Computed values

VSbTe₄ [C2/m] / r2SCAN+rVV10 / calculated layer band gap 0.00 eV
Sr₃MnSi₂O₈ [P-3m1], (0001) slab, O termination above a half layer of Sr and Si / r2SCAN+U / outer atoms move out from slab middle (O) -0.11 Å
CdSe₁₋ₓSₓ (x = 0.114) [F-43m], random substitutional alloy / r2SCAN+rVV10 / volume 28.0 Å³ per atom
Si0.109Ge0.891 [Fd-3m], random alloy / DFT (r2SCAN) / formation energy 0.00 eV per atom
MgCoBO₄ [Pnma], oxygen-site nitrogen, Wyckoff position 4c at (0.42, 0.25, 0.25) / r2SCAN with HSE06 band edges / emission width at 300 K (hole capture at charge -1) 0.55 eV
C8H10K2N2Zn [C2/c], (010) surface, ending in 2 H over half a plane of H and 2 C, from the bulk band edges / hybrid DFT (HSE06) / ionization potential 6.26 eV
Rb₃Ta(O₂)₄ [I-42m], (001) slab, a half layer of Rb termination above 2 O / DFT (r2SCAN) / filled surface states above valence top 0.13 eV / empty surface states below conduction bottom 0.16 eV / tensile surface stress averaged over directions 0.4 N/m
O1-NiO2 [P-3m1], Ni vacancy / r2SCAN+rVV10 with HSE06 band edges (remark: further charges may be stable) / transition level above valence band (+1/0) 1.37 eV / transition level below conduction band (+1/0) 1.11 eV / transition level above valence band (0/-1) 1.72 eV / transition level below conduction band (0/-1) 0.76 eV / transition level above valence band (-1/-2) 2.18 eV / transition level below conduction band (-1/-2) 0.30 eV
monoclinic ZrO₂, zirconium-site calcium next to zirconium-site calcium / hybrid DFT (HSE06) / net spin moment (charge -4) 0 μB
Ni3Pt4Sn [I4/mmm], (101) surface, ending in half a plane of Ni over Pt / DFT (r2SCAN) / outer atoms move out from slab middle (Ni) -0.32 Å
BaSrVF₆ [P-31c], (10-10) slab, Sr (out of SrVF₂) termination above 2 F, VF₂ (out of SrVF₂) and 2 F / r2SCAN+U / filled surface states above valence top 0.62 eV / tensile surface stress averaged over directions 0.2 N/m
InO [I4/mmm], (100) surface, ending in InO over InO, from the bulk band edges / DFT (r2SCAN) / ionization potential 4.97 eV
AgBi₄F₁₃ [I-4], bismuth-site zirconium / r2SCAN with HSE06 band edges / emission width at 300 K (hole capture at charge 0) 0.81 eV
zinc-blende ZnSe [F-43m], vacant zinc site next to selenium-site chlorine / hybrid DFT (HSE06) / binding energy (positive if they attract) (Cl_Se(+1) + v_Zn(-2) → Cl_Se–v_Zn(-1)) 1.32 eV
GeO₂ [P3₁21], aluminum interstitial migration, α-quartz, triply positive / hybrid DFT (HSE06) / migration barrier (along [0 0 1]) 0.41 eV
La₃CoAlS₇ [P6₃], (10-10) slab, a half layer of Co termination above S, from the bulk band edges / DFT (r2SCAN) / ionization potential 5.47 eV